DFT results

At the rev-vdW-DF2 level, the band of the symmetric Si-O stretch of O bonded to C and Si (mixed with the skeletal bend at Si bonded to C and three O; one mode per cell) at the reacting site after the step O-H* + Si(nPr)(OMe)3 → O-Si(nPr)(OMe)2* + MeOH on α-cristobalite SiO2(101) with 4.9 single silanols per nm² (1.6 nm² cell) (remark: not checked against measurements; the product may have lower forms) shows an integrated IR absorption intensity per cell, polarised along the surface normal of 20 km/mol.
At the GGA-PBEsol level, the band of the scissor of NH2 bonded to Hf and Si (3 modes per cell) at the reacting site after the step N-H* + HfI4 → N-HfI3* + HI on β-Si3N4(0001) functionalized with NH2 at 6.0/nm² and NH at 6.0/nm² (1.5 nm² surface cell) (remark: not checked against measurements; the product may have lower forms; rough, from few k-points) shows an integrated IR absorption intensity per cell, summed over both in-plane polarisations of 40 km/mol.
According to rev-vdW-DF2, the band of the bend of SiH bonded to three Si (2 modes per cell) beside the reacting site before the step H2O(g) → OH* + H* (at two bonded surface atoms (bare Si and bare Si)) on otherwise H-covered Si(110) (1.3 nm² cell) (remark: not checked against measurements) has an integrated IR absorption intensity per cell, polarised along the surface normal of 1.2 km/mol.